Q: What does PBE give for tetragonal TiNbRu2 in P4/mmm, #123?
A: The E_f is -0.46 eV per atom.

Q: What does RPBE give for hexagonal SiGe in P63/mmc, #194 (remark: doubtful: it includes the strain energy of another functional's geometry)?
A: The E_f is 0.38 eV per atom.

Q: What does PBEsol give for ZrWO5 in P1 (remark: doubtful: it includes the strain energy of another functional's geometry)?
A: The E_f is -2.68 eV per atom.

Task: estimate the PET-OMat-S (machine-learned potential) result for hexagonal WRuSi in P-62m, #189.
Answer: E_f -0.24 eV per atom

Task: estimate the PBE result for tetragonal YNi4Ge2 in P42/mnm, #136.
Answer: E_f -0.53 eV per atom

Q: What does LDA give for tetragonal NaLaHf2O6 in P4/mmm, #123 (remark: doubtful: it includes the strain energy of another functional's geometry)?
A: The E_f is -3.54 eV per atom.

Q: What does PET-OMat-S (machine-learned potential) give for trigonal Ca2PH in P3m1, #156?
A: The E_f is -0.83 eV per atom.

Q: What does r2SCAN+rVV10 give for tetragonal SnSiC2 in P-4m2, #115?
A: The E_f is 0.27 eV per atom.